Compound & System & Method & Remark & Result \\
\hline
the reaction CH2CCHCCH2* → CH2CCHCCH* + H* on Al-terminated RuAl(100) & - & rev-vdW-DF2 & not checked against measurements & surface reaction energy ΔE, each adsorbate in its own cell 0.21 eV \\
elementary step CH3CNHCH3* + * → CH3CNHCH2* + H* on Ru(10-15) & - & optB88-vdW//rev-vdW-DF2 & not checked against measurements & surface reaction energy ΔE, each adsorbate in its own cell -0.23 eV \\
amorphous Si3N4 surface with 4.3 F atoms and 4.3 NH groups per nm² & reaction F* + RuO4 → RuO4F* (bound by one of its O in the place of that F), supercell area of 1.16 nm² & HSE06-D3(BJ)//r2SCAN+rVV10 & not checked against measurements; its edge-sharing tetrahedra may be unusually reactive; one patch of a glass that a learned potential made; the slab has a lower form & reaction energy from the separated reactants to the adsorbed products 1.06 eV \\
SiH2* → SiH* + H* on the Si-terminated (10-11) surface of hexagonal MoSi2 & - & rev-vdW-DF2 & not checked against measurements & surface reaction energy ΔE, each adsorbate in its own cell -0.53 eV \\